Calculated properties

## KNd₂CuS₄ (Cmcm)
r2SCAN+rVV10, without spin-orbit coupling, over all directions results
average electron effective mass: 0.64 mₑ